Simulation summary

| Formula | Space group | Method | Result |
|---|---|---|---|
| CaLaAg4 | Imm2 | DFT (r2SCAN) | Bader partial charge averaged over Ca sites 1.40 e; Bader partial charge averaged over La sites 1.47 e; Bader partial charge averaged over Ag sites -0.72 e |
| Cu4MnCl6F | F-43m | r²SCAN+U | E<sub>form</sub> -0.96 eV per atom |
| Sc2PdAl | P4/mmm | DFT (r2SCAN) | Pd quadrupolar coupling constant C<sub>Q</sub> (absolute value) 73.8 MHz; position of the highest-frequency peak in the palladium NQR spectrum 22.1 MHz; zz component of the Al electric-field-gradient tensor in its principal axis system -0.02 ×10²¹ V/m² |
| Fe<sub>2</sub>MgO<sub>6</sub>Sb | P1, No. 1 | r²SCAN+U | electron mass 16° off the [1−1−1] direction 7.6 m₀; electron mass 13° off the [11−1] direction 9.4 m₀; electron mass 3° off the [1−11] direction 11 m₀ |